Calculated properties

formula	symmetry	case	functional	remark	result
orthorhombic BaTiRhP₂	F222, orthorhombic	-	DFT-r2SCAN	-	volume 20.8 Å³/atom
Zn$_2$InNO$_2$	#36	-	PET-OMat-S (machine-learned potential)	-	volume 13.6 Å³/atom
Ta$_4$AlW$_5$	#123	under biaxial strain of +1% in the (001) plane, other dimensions fixed	SevenNet-0 (machine-learned potential)	without LO-TO splitting	top optical phonon 305 cm-1
KAgF$_6$	#166	-	r²SCAN+D4	without LO-TO splitting	top optical phonon 630 cm-1
Ge$_2$Sn$_4$Se$_5$Te	#156	-0.5% equibiaxial strain in (11$\bar{2}$0)	N12	without LO-TO splitting	top optical phonon 176 cm-1
Mo$_3$Ru$_2$Cu	#123	-	TPSS	-	density of states within about 0.2 eV of the Fermi level 0.954 states/eV per atom
NiAgIn	F-43m	-	PET-OMat-S (machine-learned potential)	-	lowest optical phonon at the zone centre (negative if imaginary) 121.0 cm⁻¹
1T-HfTe$_2$	#164	under 1.5 GPa pressure	rSCAN	-	density of states within about 0.2 eV of the Fermi level 0.204 states/eV per atom; mean Fermi velocity 4.127 10⁵ m/s